{"compound": "amorphous In-Ga-Zn-O (In:Ga:Zn = 1:3:2)", "system": "O atom (bonded to 1 In, 1 Ga and 2 Zn; 3.98 Å from the defect) at an O vacancy holding one H (charge +1; as H on metal; the missing O was bonded to 1 In and 2 Ga; nearest metals Ga at 1.9 Å, Ga at 1.9 Å, In at 2.7 Å, Zn at 3.4 Å and In at 3.5 Å)", "method": "LAK on r2SCAN geometries", "remark": "such values missed their lab check; a learned potential made the glass", "quadrupole coupling C_Q of ¹⁷O [MHz]": -1.25}
{"compound": "the reaction AlCl* + H* → Al* + HCl* on Mo(110)", "method": "RPBE//rev-vdW-DF2", "remark": "this method puts whole depositions too far uphill", "reaction energy (each species adsorbed separately) [eV]": 2.34}
{"compound": "O⁻ formation via the gas-phase ion-pair process BiO + e → O⁻ + Bi⁺ + e", "method": "ωB97M-V//ωB97X-D3(BJ)", "remark": "not checked against measurements; an atom's spin-orbit lowering may be too small", "thermochemical threshold energy at 0 K [eV]": 9.27}
{"compound": "Mo substituting for one Ti atom at a depth of 1.0 Å in Si-terminated C54 TiSi2(111)", "system": "c > b > a cell setting", "method": "rev-vdW-DF2", "remark": "the clean surface is partly reconstructed", "height of Mo above the clean surface's top atoms [Å]": -1.10, "displacement of Mo from the lattice site [Å]": 0.13, "distance from Mo to the nearest Si [Å]": 2.48, "Bader charge of Mo [e]": 0.07, "largest displacement of a host atom [Å]": 0.09}
{"compound": "β-Si3N4(0001) with 6.0 OH and 6.0 NH per nm²", "system": "reaction O-H* + Ru(dmpd)2 → O-Ru(dmpd)* + Hdmpd (Ru(dmpd)2 = bis(2,4-dimethylpentadienyl)ruthenium), 1.50 nm² cell, gas at 10 Pa", "method": "transition-state theory on rev-vdW-DF2//r2SCAN+rVV10", "remark": "not checked against measurements; the slab has a lower form", "Arrhenius activation energy of desorption of the gaseous product (250 °C) [eV]": 1.08, "log10 of the rate constant of desorption of the gaseous product in s⁻¹ (250 °C)": 9.9}
{"compound": "hydroxylated m-ZrO2(-111), bridging OH coverage 4.5 nm⁻²", "system": "inhibitor layer of bis(dimethylamino)dimethylsilane (bound by SiMe2(NMe2)2 + H* → SiC4H12N* + C2H7N), cell footprint 1.33 nm²", "method": "r2SCAN+rVV10", "remark": "this method missed its lab check on layers' densities and losses", "reaction energy per added molecule (from 0 to 0.8 per nm²) [eV]": -1.61, "reaction energy per added molecule (from 0.8 to 1.5 per nm²) [eV]": -1.70, "reaction energy per added molecule (from 1.5 to 2.3 per nm²) [eV]": -1.55, "reaction energy per added molecule (from 2.3 to 3 per nm²) [eV]": 0.50}
{"compound": "gas-phase dissociation Hf(tBu)(OMe)3 → Hf(OMe)3 + tBu", "method": "PBE0-D3(BJ)//ωB97X-D3(BJ)", "remark": "not checked against measurements", "bond dissociation energy at 0 K [eV]": 2.73}
{"compound": "single Mo atom on freestanding 1H-NbS2 monolayer with an S divacancy formed by removing the top and bottom S atoms of one column", "method": "r2SCAN+rVV10 on rev-vdW-DF2 geometries", "remark": "this method missed its lab check; noisy, as this method makes the sheet falsely magnetic", "binding energy (at its deepest site, against the free atom, positive if bound) [eV]": 5.00, "energy relative to the free atom (at the transition state for passing through) [eV]": -2.68, "energy relative to an adatom on the pristine sheet (at its deepest site) [eV]": -0.82, "energy relative to an adatom on the pristine sheet (at the transition state for passing through) [eV]": 1.49}
{"compound": "a-InGaZnO4 obtained at a quenching rate of 270 K ps⁻¹", "system": "Zn atom (bonded to 4 O at 1.88 to 2.47 Å), non-defective cell, melt-quench realization 3", "method": "r2SCAN with semicore states", "remark": "such values missed their lab check; a learned potential made the glass", "quadrupole coupling C_Q of ⁶⁷Zn [MHz]": 46.8}
{"compound": "elementary step CH3N* + * → CH3* + N* on Ir(111)", "method": "optB88-vdW//rev-vdW-DF2", "remark": "the same calculation in rev-vdW-DF2 missed its lab check", "activation barrier from the adsorbed reactant [eV]": 1.79}
{"compound": "CuAu-ordered GaAlAs2", "space_group": "P-4m2", "system": "Si on Al's site, an ordered alloy", "method": "HSE06 + a hydrogenic model with r2SCAN's band mass", "remark": "not converged with the cell's size; this method missed its lab check", "transition level above valence band (+1/0) [eV]": 1.83, "transition level below conduction band (+1/0) [eV]": 0.02}
{"compound": "splitting of CF3C(O)2CHC(CF3)O* into co-products CHC(CF3)O* and CF3C(O)O* on the (111) face of copper", "method": "rev-vdW-DF2", "remark": "not checked against measurements", "reaction energy (each species adsorbed separately) [eV]": -0.40}
{"compound": "gas-phase DEA reaction BHI2 + e⁻ → BI2 + H⁻", "method": "r2SCAN-D4//ωB97X-D3(BJ)", "remark": "not checked against measurements", "thermochemical threshold energy at 0 K [eV]": 3.39}
{"compound": "second intermediate in the aqueous cleavage of the Si-N bond of Si(NHSiH3)(OSiH3)(OH)-NHSiH3 (a cluster model of silicon oxynitride) by HF with H3O⁺", "system": "3 further explicit waters, etchant at 1 mol/L, its parts already together, associative path; at this point: adduct", "method": "B3LYP-D4/C-PCM", "Si-N distance (bond to the leaving group) [Å]": 1.752, "Si-F distance (new bond) [Å]": 1.716, "angle between the new bond and the bond to the leaving group [degrees]": 91}
{"compound": "elementary step cyclo[C(C(CH)(CH2))CH(O)CHC(C)CHCH]* + O* -> cyclo[C(C(C)(CH2))CH(O)CHC(C)CHCH]* + OH* on the Ru(0001) surface", "method": "harmonic transition-state theory on RPBE//rev-vdW-DF2", "log10 of the forward rate constant in s⁻¹ (200 °C, per site at unit coverages)": -2.9, "log10 of the forward rate constant in s⁻¹ (300 °C, per site at unit coverages)": -0.1, "log10 of the forward rate constant in s⁻¹ (400 °C, per site at unit coverages)": 1.9, "log10 of the backward rate constant in s⁻¹ (300 °C, per site at unit coverages)": 4.1}
{"compound": "gaseous ReBr", "system": "name: rhenium monobromide", "method": "B2GP-PLYP-D3(BJ)//ωB97X-D3(BJ)", "remark": "a ground state's spin is unsure", "electronic energy of the quintet relative to the septet [eV]": 0.05}
{"compound": "B-niobium(V) oxide", "space_group": "C2/c", "method": "rev-vdW-DF2", "remark": "has imaginary modes", "energy of a I4/mmm structure above this one [eV/atom]": 0.024, "energy of a C2/m structure above this one [eV/atom]": 0.013}
{"compound": "amorphous Al2O3 with 7.2×10¹⁴ OH/cm²", "system": "reaction [C2H3O2]* + MoOCl4 → Cl* + [C2H3O2]MoOCl3* at a full inhibitor layer of acetic acid (bound by AcOH + OH* → C2H3O2* + H2O; 5.4 per nm²), cell footprint 1.11 nm²", "method": "r2SCAN+rVV10", "remark": "an unconfirmed saddle; one patch of a glass that a learned potential made; other bonds change too; the reference layer relaxed to a lower form; the slab has a lower form", "Bader charge of the reacting Al atom at the transition state [e]": 2.58, "Bader charge of the reacting O atom at the transition state [e]": -1.25, "Bader charge of the reacting Mo atom at the transition state [e]": 2.51, "Bader charge of the reacting Cl atom at the transition state [e]": -0.80}
{"compound": "wurtzite ZnO with uncompensated vacancies on 2.08% of the O sites", "system": "stress-free, Zn48O47 cell, single domain", "method": "HSE06 hybrid DFT", "remark": "not checked against measurements; may be wrong, to judge by measurements", "piezoelectric constant d33 [pm/V]": 9.4, "piezoelectric constant d31 [pm/V]": -4.6, "piezoelectric constant d15 [pm/V]": -9.2, "piezoelectric constant d33,f of a clamped film (along c) [pm/V]": 5.15}
{"compound": "bare TiN(100) slab", "system": "reaction C5H4N* + H2 → pyridine + H* at a full inhibitor layer of pyridine (bound by pyridine → C5H4N* + ½ H2; 4.5 per nm²), cell footprint 1.78 nm²", "method": "r2SCAN+rVV10", "Bader charge of the reacting C atom at the transition state [e]": 0.20, "Bader charge of the reacting N atom at the transition state [e]": -1.31}
{"compound": "gas-phase ion-pair process e⁻ + SiH2(NH2) → SiH2⁺ + NH2⁻ + e⁻", "method": "B2GP-PLYP-D3(BJ)//ωB97X-D3(BJ)", "remark": "not checked against measurements", "thermochemical threshold energy at 0 K [eV]": 11.75}
{"compound": "interstitial H near the interface of SiO2 on the polar faces of 4H-SiC (model 3)", "system": "5.0 Å into the 4H-SiC from interface 1, the Si face, (0001), of 4H-SiC against SiO2, bonded to 1 C + 1 Si at charge +1, bonded to 4 Si at charge -1", "method": "r2SCAN meta-GGA", "remark": "one site in one model; shallow levels aren't counted; its depth differs with its charge", "stable charge with the Fermi level at the VBM of 4H-SiC [e]": 1, "stable charge with the Fermi level at the CBM of 4H-SiC [e]": -1}
{"compound": "first transition state of Si-O bond breaking in the aqueous etching of SiO2 by HF (modeled with the Si(OSiH3)(OH)2-OH cluster)", "system": "3 further explicit waters, etchant at 1 mol/L, associative path; at this point: Si-F forms and 2 H transfers", "method": "B3LYP-D4/C-PCM", "Si-O distance (bond to the leaving group) [Å]": 1.671, "magnitude of the imaginary frequency [cm-1]": 138, "Si-F distance (forming bond) [Å]": 2.079, "angle between the forming bond and the bond to the leaving group [degrees]": 83}
{"compound": "Si-face 4H-SiC(0001) with 1 ML of H in on-top sites", "system": "O atom (bonded to C and Si of the surface) of adsorbed atomic O, adsorbed at a surface density of 1.02 × 10¹⁴ per cm²", "method": "PBEsol ΔSCF on r2SCAN+rVV10 geometries", "remark": "not checked against measurements; at best metastable, as a reacted form is lower; a bond of the surface opens", "core-level O 1s binding-energy shift (relative to O bonded to 2 H in gaseous H2O) [eV]": -3.03}
{"compound": "the gas-phase reaction AlH2F → AlF + H2", "method": "transition-state theory on ωB97M-V with Lindemann falloff", "remark": "this method missed its lab check on main-group rates; the program warned about an electronic state", "log10 of the rate constant in s⁻¹ (300 °C, in 100 Pa of N2)": -19.8}
{"compound": "(Zn, Ti)-codoped w-GaN with Zn on 8.33% and Ti on 8.33% of cation sites", "system": "fully relaxed, single Ga40Zn4Ti4N48 SQS", "method": "r2SCAN+rVV10", "effective coordination number of N": 4.0, "mean bond length of N [Å]": 1.948}
{"compound": "amorphous In-Ga-Zn oxide (In:Ga:Zn = 3:1:2)", "system": "In atom (bonded to 6 O; 2.89 Å from the defect) at interstitial H (charge -1; as a hydroxyl; nearest metals Zn at 2.5 Å, Ga at 2.9 Å, In at 2.9 Å, Ga at 2.9 Å and In at 3.0 Å)", "method": "r2SCAN meta-GGA", "remark": "such values missed their lab check, which had only other elements; a learned potential made the glass; it may ionize in a larger cell; metals trap two of the electrons, and in HSE06 such forms are almost never as stable as charge +1", "quadrupole coupling C_Q of ¹¹⁵In [MHz]": -115, "field-gradient asymmetry η": 0.80}
{"compound": "bare NiSi(010), in the setting Pnma, whose b is the shortest axis", "system": "O atom (in OS; bonded to S, and to Si of the surface) of reacted SOCl2 (split into OS (on Ni and Si) and 2 × Cl (on Si)), coverage 0.89 per nm²", "method": "r2SCAN+rVV10", "remark": "the thin slab distorts; the surface is metastable, as it has a lower form; other products may be lower", "bond length O-S [Å]": 1.68, "bond length O-Si (to the surface) [Å]": 1.69, "height above the adsorbate-free surface's top heavy atom [Å]": 1.5}
{"compound": "L12 Al3Sc", "space_group": "Pm-3m", "system": "Ta on Al's site", "method": "r2SCAN meta-GGA", "remark": "not checked against measurements", "relaxation volume [Å³]": 6.9, "slope of the formation energy with tensile biaxial strain in the (001) plane (minimum over orientations) [meV/%]": -89, "slope of the formation energy with tensile biaxial strain in the (001) plane (maximum over orientations) [meV/%]": -16, "slope of the formation energy with tensile strain under uniaxial stress along [100] (minimum over orientations) [meV/%]": -67, "slope of the formation energy with tensile strain under uniaxial stress along [100] (maximum over orientations) [meV/%]": -7}
{"compound": "Si4O5N2/Si(001) interface", "system": "Si dangling bond (backed by three Si, a model of the Pb1 centre) with P in place of the Si near the interface, 1.1 Å from interface 2 on the Si side", "method": "HSE06 hybrid DFT", "remark": "one site in one model; not checked against measurements", "passivation reaction energy (negative if exothermic) exchanging atoms with black P and Si (Fermi level at mid-gap of Si) [eV]": -1.53}
{"compound": "monoclinic HfO2", "space_group": "P21/c", "system": "Si on Hf's site next to Si on Hf's site, charge 0, C1 symmetry, atom: the defect's Si with the longer distance to its nearest O, with 5 O as neighbours", "method": "r2SCAN meta-GGA", "on-site force constant (stiffest axis, with all other atoms held) [eV/Å²]": 29.5, "on-site force constant (middle axis, with all other atoms held) [eV/Å²]": 24.9, "on-site force constant (softest axis, with all other atoms held) [eV/Å²]": 17.6}
{"compound": "(110) facet of NiF2", "system": "reaction Ni(acac)* + F* → Ni vacancy + NiF(acac)(g) at a top Ni atom (originally bonded to 5 F), simulation cell with a 1.20 nm² cross-section parallel to the surface", "method": "rev-vdW-DF2//r2SCAN+rVV10", "remark": "not checked against measurements", "desorption energy of the etch product [eV]": 4.02}